compound & case & theory & remark & initial-state Zn 2p core-level binding energy shift relative to the pristine crystal, averaged over 3 atoms at 2.3 Å from the defect center (lower value of 2 inequivalent site types at that distance) [eV] & Zn 2p BE shift vs. defect-free bulk in the initial-state approximation (single atom 2.3 Å from the defect centre, higher-valued of 2 environments at this distance) [eV] & initial-state ΔBE(Zn 2p) vs. defect-free crystal (single atom at r = 3.2 Å from defect center) [eV] \\
\hline
ZnO & Se replacing O, q = 0 & r²SCAN & such values missed their lab check, which had only other elements & 0.49 & 0.52 & 0.07 \\